Calculated properties

Crystal; Space group; System; Method; Result
Pd5Pb7; I4mm, no. 107; using the Pd5Sn7 cell parameters; vdW-DF; density of states within about 0.4 eV of the Fermi level 0.419 states/eV per atom
HfNi2Ga; Immm; -; hybrid DFT (HSE06); density of states within about 0.4 eV of the Fermi level 0.466 states/eV per atom
Sn7Ge4Si; P3m1, no. 156; (0001) plane strained biaxially by +1.6%; DFT (PBEsol); "density of states within about 0.4 eV of the Fermi level 0.135 states/eV per atom; energy relative to the unstrained cell 4.547 meV/atom; mean in-plane stress, positive in tension 1.539 GPa"
In4AlAs2NSb2; Cm, no. 8; -; hybrid DFT (HSE06); density of states within about 0.4 eV of the Fermi level 0.055 states/eV per atom
B2 AlRu; -; -; revTPSS; density of states within about 0.4 eV of the Fermi level 0.763 states/eV per atom
VFe2ScN; P4/mmm, no. 123; -; DFT (PBEsol); "density of states within about 0.4 eV of the Fermi level 1.077 states/eV per atom; shear modulus (Hill average) 89.71 GPa; Young's modulus (Hill average) 231.8 GPa; highest zone-centre vibration of the computed cell 669.5 cm⁻¹; largest spin moment on one atom 1.108 μB; Poisson's ratio (Hill average) 0.292"
ordered Ag2Si0.5Ge0.5O3; Cm, no. 8; -; DFT (PBEsol); density of states within about 0.4 eV of the Fermi level 0.270 states/eV per atom
WNi2Pt2; C2/m, no. 12; -; DFT (PBEsol); "density of states within about 0.4 eV of the Fermi level 0.873 states/eV per atom; shear modulus (Hill average) 114.3 GPa; Young's modulus (Hill average) 302.5 GPa; highest zone-centre vibration of the computed cell 224.5 cm⁻¹; energy of mixing from WNi4 and WPt4 in the I4/m structure -37.14 meV/atom; Poisson's ratio (Hill average) 0.324"
TaVIr2O8; Immm, no. 71; -; HISS; "density of states within about 0.4 eV of the Fermi level 0.098 states/eV per atom; largest spin moment on one atom 1.003 μB"
nickel disilicide; Pnnm, no. 58; -; WC; density of states within about 0.4 eV of the Fermi level 0.323 states/eV per atom
SnHfV2S8; P2/m, no. 10; -; rVV10; "density of states within about 0.4 eV of the Fermi level 0.534 states/eV per atom; spin polarisation near the Fermi level 66.73 %; shear modulus (Hill average) 24.54 GPa; Young's modulus (Hill average) 61.68 GPa; largest spin moment on one atom 1.095 μB; Poisson's ratio (Hill average) 0.257"
ZrNiGe; Pnma, no. 62; using the TiNiGe cell parameters; SCAN; density of states within about 0.4 eV of the Fermi level 0.383 states/eV per atom